NaCa3RhO6 in R-3c
functional: DFT (r2SCAN)
electric field gradient Vzz at Na: -1.42 ×10²¹ V/m²
electric field gradient asymmetry η at the sodium nucleus: 0.21
magnitude of the Na quadrupole coupling constant: 3.57 MHz
maximum sodium nuclear quadrupole resonance (NQR) frequency: 1.80 MHz
electric field gradient Vzz at Ca: -2.74 ×10²¹ V/m²
electric field gradient asymmetry η at the calcium nucleus: 0.36